First-principles data

[DFT (r2SCAN)] Mn2Ga3 (P4/m): lowest antisite pair formation energy = 0.41 eV
[DFT (r2SCAN)] Ti3RhN (Cmcm), interstitial C: binding energy for single-C insertion = -0.38 eV, partial atomic volume of a single added C atom = 5.3 Å³, change in total magnetization of the cell upon insertion of one C atom = 0.00 μ_B
[DFT (r2SCAN)] tetragonal Co2ZnSi (cobalt zinc silicide) (P4/mmm, #123), (102)-oriented surface: Ead (intact H2O, r2SCAN) = -0.36 eV
[HSE06, as a correction to r2SCAN] (100) tetragonal ordered CdTe0.5Se0.5 surface (P-4m2, #115): EA (HSE06) = 4.62 eV, ionization energy of the lowest-energy surface (HSE06) = 5.93 eV
[an optimally tuned hybrid with spin-orbit coupling] tetragonal BaGe2P2 (P4_2mc, #105): calculated band gap = 1.2 eV
[DFT (r2SCAN)] orthorhombic BeHf6N4 (beryllium hafnium nitride) (Cmcm, #63), (130)-oriented surface: work function Φ = 3.3 eV
[DFT (r2SCAN)] trigonal Ba3Sr2Ta4O15 (barium strontium tantalum oxide) (P-3m1, #164): mean atomic volume = 14 Å³/atom
[G0W0 from r2SCAN] AlTaO4 (C2/m): calculated difference between the direct and fundamental G0W0 band gaps without excitonic effects = 0.31 eV
[DFT (r2SCAN)] (221) cubic Mg-Al compound Mg3Al2 surface (P4_132, #213): γ_surf = 0.8 J/m2
[hybrid DFT (HSE06)] rhombohedral AlGeSe3 (R-3, #148): calculated min. direct gap = 2.59 eV
[DFT (r2SCAN)] α'-Sr2SiO4: ε∞ (r2SCAN) = 3.10
[DFT (r2SCAN)] (110) tetragonal Ga2SiTe surface (I-42d, #122) (remark: on (110), nearest to Ga and Si): r2SCAN activation energy for H2 dissociation from the gas phase = 0.666 eV, r2SCAN TS energy for H2 dissociation relative to the gas-phase molecule and clean surface = 0.67 eV
[DFT (r2SCAN)] trigonal Co2AlSi2 (cobalt aluminum silicide) (P-3m1, #164), dilute Pb impurity: ΔH_sol(Pb) = 3.04 eV, Pb solution enthalpy at saturation = 3.04 eV, change in crystal volume on incorporating a single lead impurity = 13.5 Å³
[r2SCAN+rVV10] C4P2F12 (P21/c), (101) surface: γ_surf = 0.1 J/m2
[hybrid DFT (HSE06)] monoclinic Sr7Bi16CuO48 (strontium bismuth copper oxide) (C2/m, #12): formation energy from the elements = -1.2 eV atom⁻¹
[DFT (r2SCAN)] monoclinic LiTaSiO5 (P2_1/c, #14): net spin moment = 0.0 μB per atom
[G0W0 from r2SCAN (with r2SCAN's spin-orbit coupling added)] MgHg3Te4 (P-43m): calculated spin-orbit-corrected G0W0 minimum direct gap = 0.56 eV, calculated G₀W₀+SOC gap difference Eg(direct) − Eg(fundamental) = 0.00 eV
[DFT (r2SCAN)] cubic ordered Ga0.25Al0.75P (P-43m, #215): B0 = 90 GPa
[DFT (r2SCAN)] tetragonal Ag6SiO4(SO4) (I4_1/amd, #141): rigidity modulus = 23 GPa, modulus of elasticity in tension = 64 GPa
[r2SCAN+D4] rhombohedral Sb4S3 (R-3m, #166): formation energy from the elements = -0.1 eV atom⁻¹
[r2SCAN+rVV10] LiMg2GaTe4 (I-42m): static permittivity εs in the screened Coulomb potential of a point charge = 8.0
[hybrid DFT (HSE06)] orthorhombic TlAgS (thallium silver sulfide) (Pnma, #62): calculated band gap = 1.4 eV
[DFT (r2SCAN)] monoclinic Cs2SiSe4 (C2/m, #12): calculated band gap = 2.3 eV
[r2SCAN, against HSE06's band edges] Bi14O20(SO4) (Cm), Pb on Bi's site: donor level below the CBM = 2.75 eV, deepest defect transition level, from the nearer of the VBM and CBM = 1.19 eV, dopant acceptor level above the VBM = 1.19 eV
[DFT (r2SCAN)] trigonal TaNi15Si24 (tantalum nickel silicide) (P3m1, #156), (10-10)-oriented surface, NM calculation: γ_surf = 1.5 J/m2
[DFT (LDA)] rhombohedral Ti3NbC2 (titanium niobium carbide) (R-3m, #166), interstitial boron atom (B_{i}): binding energy for single-B insertion = 1.09 eV, partial atomic volume of a single added B atom = 7.8 Å³, change in total magnetization of the cell upon insertion of one B atom = 0.00 μ_B
[DFT-PBEsol] ScCrC2 (Pnma): net spin moment = 0.0 μB per atom
[r2SCAN+rVV10] orthorhombic AgSbTe (Pnma, #62): formation energy from the elements = 0.0 eV atom⁻¹
[DFT (r2SCAN)] hexagonal Sc-Zr-Al compound Sc12ZrAl3 (P-6m2, #187): ρ = 3.28 g/cm3, formation energy with respect to competing phases = 45 meV/atom, E_coh = 4.23 eV atom⁻¹, DOS at EF = 0.96 per eV per atom
[DFT (r2SCAN)] (01-18) rhombohedral Sc-Fe-Co compound ScFeCo2 surface (R-3m, #166): work function Φ = 3.9 eV
[r2SCAN+rVV10] normal spinel MgIn2S4: net spin moment = 0.0 μB per atom
[r2SCAN+rVV10] tetragonal Ba3Sc2O6 (barium scandium oxide) (I4/mmm, #139): formation energy from the elements = -3.4 eV atom⁻¹